Relaxed structures from a DFT study of these cases:
- a Si vacancy with added H near the interface of nitrided SiO2 on 4H-SiC(11-20)
- a Si vacancy near the interface of nitrided SiO2 on 4H-SiC(11-20)

They can include metastable forms and reference structures, such as a clean host or a free molecule. Learned potentials proposed many of the starting structures, and made any amorphous part.

A periodic cell (C68H5N12O60Si106, net moment 3 μB), relaxed in r2SCAN:
251
Lattice="10.6618 0 0 0 10.0772 0 0.2082 1.0451 27.3764" pbc="T T T"
Si 2.633 0.172 0.594
C 2.721 2.134 0.558
Si 0.946 2.884 0.631
Si 8.013 0.404 0.723
Si 9.948 5.389 0.678
Si 6.195 7.82 0.707
C 6.3 9.693 0.697
Si 6.266 2.857 0.778
N 0.873 4.647 0.848
Si 4.585 5.29 0.773
Si 0.932 7.844 0.768
N 1.002 9.608 0.846
N 7.851 2.155 0.905
N 6.21 4.61 0.893
N 4.621 7.042 0.902
N 10.006 7.14 0.895
C 0.039 2.132 2.128
C 8.931 4.672 2.12
C 7.202 7.176 2.148
C 3.615 9.663 2.124
Si 0.072 0.243 2.166
Si 5.373 0.268 2.195
C 5.345 2.151 2.24
Si 3.58 2.748 2.198
Si 8.909 2.781 2.172
C 3.58 4.646 2.215
Si 1.816 5.277 2.199
Si 7.162 5.289 2.193
C 1.871 7.158 2.217
Si 3.642 7.757 2.204
Si 8.976 7.803 2.177
C 8.959 9.705 2.153
Si 2.716 0.223 3.706
Si 8.066 0.253 3.731
C 2.691 2.122 3.722
C 8.061 2.155 3.747
Si 0.915 2.756 3.718
C 0.932 4.649 3.744
Si 9.819 5.287 3.723
C 9.827 7.188 3.746
Si 6.295 7.803 3.728
C 0.935 9.691 3.736
C 6.283 9.695 3.724
Si 6.268 2.772 3.759
C 6.282 4.665 3.755
Si 4.491 5.279 3.758
C 4.514 7.18 3.761
Si 0.954 7.798 3.75
Si 0.057 0.244 5.279
Si 5.391 0.245 5.267
C 0.047 2.138 5.272
C 5.378 2.14 5.284
Si 3.597 2.756 5.271
Si 8.936 2.766 5.286
C 3.601 4.646 5.286
C 8.936 4.656 5.271
Si 1.823 5.277 5.281
Si 7.161 5.288 5.287
C 1.837 7.175 5.283
C 7.172 7.182 5.27
Si 3.616 7.801 5.285
Si 8.947 7.805 5.282
C 3.611 9.691 5.26
C 8.942 9.694 5.275
C 2.713 2.138 6.816
C 8.045 2.142 6.826
Si 0.937 2.762 6.813
Si 6.268 2.766 6.82
C 0.939 4.65 6.82
C 6.272 4.655 6.824
Si 4.494 5.281 6.822
Si 9.827 5.285 6.816
C 4.501 7.178 6.822
C 9.832 7.179 6.819
Si 0.947 7.802 6.817
Si 6.275 7.805 6.805
C 0.943 9.691 6.823
C 6.274 9.693 6.806
Si 2.719 10.322 6.809
Si 8.052 10.325 6.816
C 1.84 7.177 8.346
C 7.165 7.182 8.338
Si 5.385 10.325 8.341
C 5.378 2.14 8.35
C 10.71 2.138 8.355
Si 3.603 2.764 8.36
Si 8.934 2.763 8.367
C 3.606 4.653 8.358
C 8.936 4.652 8.358
Si 1.829 5.282 8.355
Si 7.161 5.288 8.36
Si 3.614 7.804 8.357
Si 8.942 7.802 8.355
C 3.608 9.693 8.352
C 8.941 9.691 8.358
Si 10.716 10.322 8.366
C 2.709 2.139 9.905
C 8.042 2.138 9.912
Si 0.932 2.759 9.898
Si 6.264 2.77 9.884
C 0.938 4.647 9.892
C 6.272 4.649 9.893
Si 4.5 5.283 9.895
Si 9.823 5.279 9.9
C 4.507 7.182 9.899
C 9.846 7.175 9.882
Si 0.955 7.801 9.879
Si 6.273 7.816 9.883
C 0.946 9.69 9.915
C 6.275 9.698 9.875
Si 2.719 10.324 9.898
Si 8.055 10.322 9.902
C 7.292 7.109 11.253
C 10.712 2.131 11.439
C 5.373 2.177 11.416
Si 3.586 2.775 11.447
C 8.935 4.633 11.449
C 3.615 4.655 11.426
Si 1.834 5.275 11.421
Si 7.159 5.273 11.438
C 1.839 7.183 11.399
Si 3.624 7.814 11.432
Si 8.989 7.811 11.439
C 3.606 9.708 11.446
C 8.949 9.697 11.445
Si 5.382 10.346 11.388
Si 8.928 2.747 11.463
Si 10.727 10.314 11.472
C 6.288 9.96 12.935
C 8.03 2.143 13.048
C 2.673 2.153 13.036
Si 0.899 2.729 13.007
Si 6.248 2.781 12.985
C 0.939 4.634 12.973
C 6.271 4.686 13.019
Si 4.473 5.285 12.993
Si 9.851 5.285 12.959
C 4.348 7.124 13.008
C 9.904 7.173 12.961
Si 1.006 7.796 12.965
Si 2.712 10.348 13
Si 8.095 10.296 13.016
C 0.961 9.683 13.075
N 2.019 7.118 14.25
H 6.616 7.626 14.184
N 10.589 2.009 14.325
N 5.225 2.195 14.292
N 3.494 4.626 14.318
Si 1.897 5.371 14.408
N 9.027 9.581 14.359
Si 5.339 10.514 14.399
Si 9.009 2.771 14.546
Si 3.633 2.889 14.479
Si 7.254 5.354 14.491
N 7.428 7.083 14.455
Si 8.993 7.819 14.464
Si 3.595 7.858 14.509
C 3.652 9.718 14.49
C 9.02 4.671 14.556
Si 10.616 10.336 14.566
H 3.135 10.082 15.389
O 6.335 10.085 15.588
O 0.954 5.127 15.734
O 9.776 7.122 15.743
H 8.431 2.27 15.812
O 6.446 4.842 15.801
Si 10.021 5.5 15.921
O 4.201 7.344 15.923
O 3.122 2.52 16.001
O 0.463 9.899 16.081
O 4.152 4.673 17.139
Si 5.742 5.016 17.226
Si 6.417 10.002 17.171
Si 3.329 3.312 17.419
O 9.557 5.054 17.408
Si 4.668 7.581 17.45
O 7.811 9.34 17.577
O 5.867 6.537 17.746
O 5.18 9.097 17.669
Si 0.552 9.96 17.715
O 6.425 1.404 17.769
O 0.409 1.43 18.13
O 1.901 3.576 18.098
O 6.402 3.982 18.269
O 1.977 9.412 18.254
O 4.219 2.477 18.499
O 3.458 7.319 18.487
O 10.103 9.133 18.577
Si 5.826 2.543 18.717
Si 0.948 2.65 19.022
Si 9.881 5.011 18.99
Si 8.547 9.271 19.009
O 0.444 6.029 19.32
Si 2.759 8.497 19.345
O 10.319 3.522 19.447
O 7.899 8.009 19.782
O 8.623 5.479 19.907
O 8.274 10.573 19.946
O 3.943 9.32 20.07
O 6.296 2.299 20.226
O 1.82 2.142 20.281
O 1.792 7.902 20.5
Si 0.666 6.779 20.742
Si 8.437 6.855 20.765
Si 7.212 1.186 20.966
O 9.904 7.394 21.229
Si 4.566 9.774 21.485
O 6.155 10.127 21.467
Si 2.357 1.824 21.755
O 3.757 1.038 21.856
O 1.044 5.705 21.901
O 7.465 6.623 22.026
O 8.061 1.954 22.117
O 1.182 0.96 22.473
O 4.301 8.576 22.538
O 2.644 3.163 22.625
O 9.689 4.109 22.638
O 7.009 4.214 22.93
Si 8.332 3.272 23.031
Si 0.185 5.149 23.162
Si 6.843 5.791 23.286
O 5.306 6.299 23.552
Si 4.942 7.875 23.841
O 10.18 6.361 23.968
O 6.394 8.527 24.053
Si 1.026 10.835 24.07
Si 2.316 3.387 24.194
O 1.204 4.539 24.25
O 10.138 10.713 24.436
O 1.914 9.579 24.523
O 8.59 2.785 24.562
O 7.692 5.979 24.663
O 1.651 2.052 24.82
O 8.888 8.257 25.043
O 7.562 10.522 25.008
O 3.605 3.743 25.084
Si 9.098 6.657 25.11
O 4.012 8.215 25.137
Si 8.897 1.331 25.189
Si 7.433 8.933 25.193
Si 2.855 9.167 25.77
Si 4.044 3.995 26.615
O 9.536 6.123 26.576
O 6.907 8.4 26.619
O 3.395 10.489 26.612
O 9.17 1.318 26.776
O 5.596 3.477 26.825
H 0.41 3.618 26.774
O 4.112 5.624 26.84
O 1.889 8.366 26.794
H 5.969 11.085 27.182

A periodic cell (C68H5N12O60Si106, charge +1), relaxed in r2SCAN:
251
Lattice="10.6618 0 0 0 10.0772 0 0.2082 1.0451 27.3764" pbc="T T T"
Si 2.628 0.172 0.593
C 2.717 2.133 0.56
Si 0.941 2.884 0.629
Si 8.009 0.403 0.722
Si 9.941 5.389 0.677
Si 6.188 7.821 0.707
C 6.295 9.694 0.7
Si 6.262 2.858 0.779
N 0.867 4.646 0.849
Si 4.581 5.29 0.775
Si 0.926 7.845 0.765
N 0.997 9.608 0.848
N 7.847 2.154 0.908
N 6.205 4.61 0.898
N 4.615 7.042 0.909
N 10.001 7.139 0.898
C 0.034 2.131 2.13
C 8.926 4.671 2.123
C 3.61 9.663 2.128
Si 0.066 0.243 2.163
Si 5.367 0.268 2.195
C 5.34 2.151 2.244
Si 3.575 2.748 2.197
Si 8.905 2.781 2.171
C 3.574 4.645 2.219
Si 1.811 5.277 2.196
Si 7.157 5.289 2.194
C 1.865 7.157 2.217
C 7.195 7.176 2.152
Si 3.635 7.757 2.205
Si 8.97 7.803 2.175
C 8.954 9.704 2.156
Si 2.71 0.223 3.705
Si 8.06 0.253 3.728
C 2.686 2.122 3.727
C 8.056 2.155 3.75
Si 0.91 2.756 3.715
C 0.925 4.648 3.745
Si 9.812 5.287 3.72
C 9.82 7.188 3.748
Si 0.947 7.798 3.744
Si 6.288 7.803 3.727
C 0.93 9.69 3.737
C 6.277 9.695 3.728
Si 6.263 2.772 3.758
C 6.276 4.665 3.759
Si 4.485 5.278 3.757
C 4.507 7.179 3.768
Si 0.051 0.244 5.273
Si 5.385 0.244 5.265
C 0.042 2.137 5.273
C 5.373 2.139 5.289
Si 3.592 2.755 5.269
Si 8.93 2.766 5.283
C 3.595 4.645 5.291
C 8.929 4.655 5.274
Si 1.817 5.276 5.275
Si 7.154 5.287 5.286
C 1.83 7.174 5.281
C 7.164 7.182 5.277
Si 3.608 7.801 5.286
Si 8.938 7.805 5.279
C 3.605 9.689 5.265
C 8.936 9.693 5.277
C 2.709 2.137 6.822
C 8.04 2.142 6.83
Si 0.932 2.76 6.807
Si 6.263 2.766 6.818
C 0.931 4.648 6.819
C 6.265 4.655 6.83
Si 4.488 5.279 6.821
Si 9.819 5.284 6.811
C 4.492 7.176 6.835
C 9.823 7.179 6.822
Si 0.939 7.801 6.802
Si 6.265 7.806 6.805
C 0.938 9.689 6.823
C 6.267 9.692 6.812
Si 2.714 10.32 6.807
Si 8.045 10.325 6.811
Si 1.821 5.278 8.343
C 1.831 7.174 8.335
C 7.149 7.182 8.348
Si 8.924 7.803 8.347
Si 5.382 10.326 8.34
C 5.376 2.141 8.359
C 10.704 2.136 8.355
Si 3.6 2.763 8.358
Si 8.928 2.763 8.362
C 3.6 4.653 8.367
C 8.927 4.652 8.36
Si 7.153 5.287 8.358
Si 3.605 7.802 8.363
C 3.605 9.69 8.362
C 8.933 9.691 8.36
Si 10.709 10.323 8.355
Si 0.922 7.803 9.834
C 2.706 2.133 9.912
C 8.042 2.141 9.919
Si 0.926 2.751 9.889
Si 6.264 2.769 9.887
C 0.925 4.638 9.882
C 6.27 4.653 9.906
Si 4.496 5.276 9.9
Si 9.811 5.277 9.892
C 4.502 7.177 9.94
C 9.821 7.175 9.879
Si 6.27 7.823 9.892
C 0.941 9.688 9.911
C 6.273 9.701 9.882
Si 2.715 10.321 9.895
Si 8.055 10.324 9.899
C 7.28 7.132 11.286
C 1.799 7.171 11.332
C 10.714 2.128 11.442
C 5.375 2.174 11.43
Si 3.585 2.76 11.448
C 3.606 4.643 11.431
Si 1.821 5.257 11.39
Si 7.152 5.285 11.445
Si 3.547 7.819 11.414
Si 8.992 7.819 11.441
Si 5.389 10.339 11.394
Si 8.928 2.751 11.463
C 8.932 4.641 11.46
C 3.606 9.698 11.462
C 8.955 9.701 11.45
Si 10.729 10.315 11.463
Si 1.018 7.808 12.871
C 6.299 9.932 12.94
C 2.682 2.136 13.049
Si 0.905 2.709 13.004
Si 6.253 2.794 12.989
C 0.949 4.617 12.961
C 6.254 4.723 13.033
Si 4.431 5.234 13.011
Si 9.86 5.282 12.964
C 9.934 7.172 12.978
Si 2.723 10.344 13.008
Si 8.104 10.303 13.015
C 8.034 2.157 13.057
C 3.929 7.053 13.136
C 0.98 9.67 13.085
N 2.344 7.03 13.971
H 6.68 7.627 14.057
N 10.601 2.004 14.331
N 5.258 2.184 14.307
N 3.513 4.554 14.341
Si 1.948 5.297 14.364
N 9.037 9.592 14.358
Si 5.386 10.518 14.419
Si 3.652 2.83 14.505
Si 7.27 5.366 14.507
N 7.443 7.094 14.455
Si 9.005 7.837 14.472
C 3.671 9.779 14.538
Si 9.022 2.775 14.559
C 9.045 4.681 14.569
Si 10.627 10.332 14.581
Si 3.697 7.971 14.675
H 3.175 10.186 15.429
O 6.339 10.033 15.614
O 1.01 5.297 15.691
H 8.445 2.275 15.825
O 6.471 4.856 15.816
O 9.78 7.157 15.757
Si 10.046 5.54 15.926
O 3.154 2.484 16.028
O 4.182 7.39 16.071
O 0.49 9.878 16.081
O 4.187 4.662 17.141
Si 6.476 10.006 17.201
Si 5.776 5.008 17.25
Si 3.369 3.299 17.441
O 9.639 5.059 17.407
Si 4.736 7.593 17.595
O 7.886 9.367 17.576
O 6.469 1.426 17.742
Si 0.593 9.938 17.727
O 5.922 6.522 17.784
O 5.267 9.101 17.769
O 0.48 1.412 18.129
O 1.934 3.575 18.095
O 2.016 9.346 18.224
O 6.444 3.977 18.282
O 4.262 2.47 18.514
O 3.545 7.314 18.634
O 10.148 9.125 18.6
Si 5.871 2.536 18.73
Si 0.993 2.64 19.032
Si 9.93 5.007 19.005
Si 8.589 9.263 19.028
O 0.485 6.026 19.348
O 10.356 3.508 19.437
Si 2.771 8.514 19.406
O 7.917 7.989 19.756
O 8.652 5.469 19.891
O 8.304 10.554 19.972
O 3.91 9.409 20.106
O 6.34 2.283 20.23
O 1.871 2.137 20.283
O 1.782 7.931 20.54
Si 0.676 6.785 20.776
Si 8.443 6.839 20.758
Si 7.243 1.175 20.993
O 9.902 7.389 21.232
Si 4.574 9.808 21.524
O 6.17 10.128 21.483
Si 2.378 1.84 21.779
O 3.792 1.081 21.926
O 1.057 5.717 21.932
O 7.456 6.607 22.004
O 8.087 1.953 22.134
O 1.197 0.964 22.472
O 4.302 8.583 22.541
O 2.622 3.195 22.632
O 9.695 4.12 22.649
O 7.013 4.209 22.932
Si 8.342 3.277 23.046
Si 0.188 5.158 23.188
Si 6.84 5.788 23.28
O 5.305 6.301 23.544
Si 4.941 7.875 23.844
O 10.181 6.378 23.978
O 6.394 8.529 24.053
Si 1.028 10.837 24.07
Si 2.309 3.396 24.208
O 1.195 4.546 24.284
O 10.138 10.719 24.431
O 1.913 9.579 24.523
O 8.597 2.793 24.578
O 7.691 5.987 24.652
O 1.653 2.053 24.822
O 7.56 10.529 25.009
O 3.606 3.744 25.087
Si 9.092 6.666 25.115
O 4.011 8.213 25.139
O 8.884 8.265 25.055
Si 8.899 1.332 25.192
Si 7.428 8.94 25.196
Si 2.852 9.165 25.769
Si 4.042 3.996 26.617
O 9.523 6.122 26.58
O 6.897 8.404 26.62
O 3.392 10.486 26.616
O 9.17 1.312 26.781
O 5.593 3.476 26.83
H 0.402 3.614 26.776
O 4.107 5.624 26.844
O 1.884 8.364 26.794
H 5.964 11.086 27.185

A periodic cell (C68H5N12O60Si106, charge -3), relaxed in r2SCAN:
251
Lattice="10.6618 0 0 0 10.0772 0 0.2082 1.0451 27.3764" pbc="T T T"
Si 2.633 0.17 0.607
C 2.718 2.132 0.56
Si 0.942 2.882 0.644
Si 8.011 0.404 0.736
Si 9.946 5.386 0.691
Si 6.195 7.817 0.719
C 6.299 9.691 0.7
Si 6.261 2.854 0.79
N 0.873 4.646 0.848
Si 4.583 5.288 0.785
Si 0.934 7.84 0.777
N 1.001 9.606 0.843
N 7.848 2.155 0.903
N 6.208 4.608 0.892
N 4.618 7.041 0.897
N 10.006 7.139 0.891
C 0.035 2.129 2.128
C 8.929 4.669 2.12
C 7.202 7.172 2.147
C 3.615 9.66 2.123
Si 0.072 0.239 2.178
Si 5.372 0.264 2.208
C 5.341 2.148 2.241
Si 3.577 2.747 2.212
Si 8.905 2.779 2.184
C 3.578 4.644 2.216
Si 1.814 5.273 2.212
Si 7.159 5.285 2.206
C 1.871 7.155 2.216
Si 3.643 7.754 2.215
Si 8.977 7.8 2.188
C 8.959 9.702 2.153
Si 2.714 0.221 3.723
Si 8.064 0.25 3.747
C 2.687 2.12 3.721
C 8.058 2.154 3.746
Si 0.911 2.754 3.734
C 0.929 4.647 3.744
Si 9.816 5.285 3.739
C 9.825 7.187 3.744
Si 6.294 7.801 3.744
C 0.933 9.689 3.734
C 6.281 9.694 3.724
Si 6.264 2.769 3.773
C 6.28 4.664 3.754
Si 4.489 5.277 3.773
C 4.513 7.178 3.759
Si 0.953 7.796 3.765
Si 0.055 0.242 5.296
Si 5.389 0.242 5.287
C 0.043 2.136 5.269
C 5.374 2.138 5.282
Si 3.593 2.754 5.289
Si 8.931 2.764 5.304
C 3.598 4.644 5.284
C 8.933 4.654 5.269
Si 1.821 5.276 5.299
Si 7.158 5.287 5.304
C 1.836 7.173 5.281
C 7.17 7.181 5.268
Si 3.615 7.799 5.302
Si 8.944 7.803 5.298
C 3.608 9.688 5.258
C 8.939 9.692 5.273
C 2.709 2.135 6.812
C 8.041 2.141 6.823
Si 0.933 2.76 6.833
Si 6.263 2.765 6.84
C 0.936 4.649 6.818
C 6.269 4.654 6.82
Si 4.491 5.281 6.842
Si 9.824 5.284 6.835
C 4.497 7.177 6.817
C 9.83 7.178 6.814
Si 0.945 7.799 6.837
Si 6.274 7.803 6.829
C 0.941 9.689 6.819
C 6.271 9.691 6.805
Si 2.717 10.319 6.832
Si 8.047 10.322 6.838
C 5.375 2.139 8.344
C 1.834 7.176 8.344
C 7.162 7.182 8.335
C 3.606 9.69 8.349
C 10.705 2.137 8.351
Si 3.601 2.762 8.38
Si 8.928 2.762 8.39
C 3.602 4.65 8.352
C 8.933 4.65 8.352
Si 1.828 5.282 8.377
Si 7.158 5.291 8.381
Si 3.612 7.8 8.385
Si 8.934 7.802 8.374
C 8.937 9.692 8.354
Si 5.385 10.321 8.373
Si 10.712 10.32 8.388
C 2.704 2.134 9.896
C 8.039 2.138 9.911
Si 0.933 2.759 9.915
Si 6.256 2.775 9.908
C 0.934 4.646 9.889
C 6.276 4.655 9.889
Si 4.5 5.287 9.917
Si 9.819 5.284 9.918
C 4.503 7.179 9.89
C 9.83 7.176 9.874
Si 0.939 7.797 9.904
Si 6.276 7.805 9.914
C 0.94 9.688 9.909
C 6.274 9.692 9.874
Si 2.721 10.314 9.928
Si 8.045 10.318 9.93
C 10.71 2.129 11.433
C 5.365 2.176 11.395
Si 3.6 2.78 11.449
C 8.929 4.638 11.439
C 3.613 4.651 11.416
Si 1.844 5.29 11.436
C 1.822 7.186 11.392
C 7.222 7.15 11.359
C 3.606 9.701 11.44
C 8.942 9.693 11.442
Si 8.926 2.753 11.488
Si 7.147 5.288 11.472
Si 3.645 7.784 11.498
Si 8.959 7.802 11.452
Si 5.413 10.329 11.458
Si 10.71 10.307 11.487
H 6.693 7.534 12.249
C 6.295 9.874 12.921
C 2.672 2.148 13.021
C 8.057 2.149 13.047
Si 0.905 2.73 13.009
Si 6.258 2.768 12.991
C 0.938 4.635 12.967
C 6.276 4.667 13.025
Si 9.843 5.293 12.968
Si 4.492 5.351 12.991
C 4.414 7.124 12.963
C 9.876 7.175 12.959
Si 0.983 7.779 12.988
Si 2.716 10.333 12.998
Si 8.021 10.283 13.031
C 0.954 9.676 13.066
N 10.606 1.998 14.32
N 5.213 2.183 14.274
N 3.493 4.628 14.311
N 1.96 7.131 14.29
Si 5.368 10.459 14.307
Si 3.651 2.894 14.449
Si 1.901 5.391 14.406
Si 3.62 7.805 14.398
N 9.016 9.58 14.361
Si 9.026 2.781 14.527
Si 7.261 5.435 14.498
Si 8.897 7.783 14.494
C 3.663 9.686 14.463
Si 10.585 10.321 14.534
C 9.04 4.655 14.555
N 7.408 7.077 14.566
H 3.145 10.037 15.363
O 6.324 10.202 15.597
O 0.968 5.087 15.742
O 9.856 7.143 15.744
H 8.461 2.268 15.801
O 6.474 4.757 15.795
Si 10.038 5.52 15.877
O 4.136 7.312 15.894
O 3.116 2.514 15.988
O 0.451 9.919 16.082
Si 6.4 9.997 17.14
O 4.157 4.664 17.15
Si 5.758 4.997 17.181
Si 3.33 3.307 17.381
O 9.573 5.068 17.397
Si 4.666 7.554 17.37
O 5.181 9.066 17.643
O 7.801 9.339 17.574
O 5.86 6.515 17.724
Si 0.544 9.958 17.688
O 6.421 1.343 17.885
O 1.911 3.577 18.102
O 0.404 1.419 18.166
O 6.388 3.977 18.283
O 1.965 9.413 18.263
O 4.2 2.472 18.499
O 3.483 7.313 18.479
O 10.103 9.145 18.594
Si 5.804 2.545 18.719
Si 0.951 2.659 19.005
Si 9.896 5.021 18.954
Si 8.541 9.29 18.985
O 0.463 6.033 19.321
Si 2.778 8.49 19.306
O 10.335 3.541 19.458
O 7.912 8.038 19.807
O 8.652 5.493 19.91
O 8.272 10.586 19.954
O 3.942 9.335 20.061
O 1.813 2.166 20.294
O 6.267 2.333 20.258
O 1.829 7.897 20.5
Si 0.691 6.788 20.726
Si 8.465 6.869 20.749
Si 7.199 1.207 20.943
O 9.931 7.397 21.239
Si 4.565 9.782 21.463
O 6.151 10.146 21.477
Si 2.355 1.832 21.748
O 3.744 1.031 21.877
O 1.062 5.719 21.908
O 7.497 6.631 22.029
O 8.057 1.962 22.114
O 1.175 0.979 22.484
O 4.309 8.583 22.529
O 2.654 3.162 22.639
O 9.694 4.119 22.647
O 7.015 4.225 22.936
Si 8.335 3.275 23.02
Si 0.193 5.163 23.154
Si 6.861 5.806 23.274
O 5.321 6.311 23.543
Si 4.947 7.887 23.83
O 10.189 6.369 23.976
O 6.398 8.536 24.057
Si 1.028 10.846 24.075
Si 2.317 3.392 24.2
O 1.205 4.546 24.248
O 10.14 10.718 24.447
O 1.916 9.589 24.525
O 8.592 2.789 24.556
O 7.698 5.99 24.662
O 1.646 2.062 24.832
O 8.89 8.263 25.047
O 7.564 10.527 25.007
O 3.603 3.748 25.092
Si 9.105 6.662 25.116
O 4.011 8.221 25.125
Si 8.896 1.339 25.194
Si 7.434 8.938 25.201
Si 2.856 9.172 25.774
Si 4.04 3.995 26.63
O 9.539 6.126 26.578
O 6.905 8.405 26.62
O 3.396 10.493 26.61
O 9.164 1.325 26.778
O 5.594 3.478 26.827
H 0.415 3.621 26.778
O 4.112 5.624 26.841
O 1.886 8.369 26.79
H 5.967 11.083 27.187
